Calculated properties

PET-OMat-S (machine-learned potential) gives Mg2ZrSnN4 (space group P2/m) an atomic volume of 12 A^3/atom.
PBEsol predicts that FePd4V (space group Cmmm) (remark: doubtful) has a bulk modulus of 196 GPa.